the gas-phase dissociative electron attachment e⁻ + RhCp(CO)(NMe3) → RhCp(CO)⁻ + NMe3 was studied in PBE0-D3(BJ)//ωB97X-D3(BJ) (remark: not checked against measurements), where its thermochemical threshold energy at 0 K equals -0.10 eV.